{"formula": "NbS₈W₃", "case": "two-dimensional crystal, uniaxially strained by -1.2% along a shortest lattice vector", "xc": "GGA-PBEsol", "electronic DOS in a window of about ±0.2 eV centered on the Fermi energy [states/eV per atom]": 0.328, "energy relative to the unstrained structure [meV/atom]": 2.067, "2D uniaxial stress σ (positive in tension) [N/m]": -1.679}